| Crystal | Space group | Method | Remark | ΔE<sub>mix</sub> vs. P6/mmm YB<sub>2</sub> and P6/mmm YC<sub>2</sub> [meV per atom] |
|---|---|---|---|---|
| Y2B3C | Imm2 | r2SCAN+SOC | doubtful: it includes the strain energy of another functional's geometry | -64.96 |
| Y<sub>2</sub>BC<sub>3</sub> | #44 | r2SCAN | doubtful: the cell and its end members may not have kept one structure | 273.0 |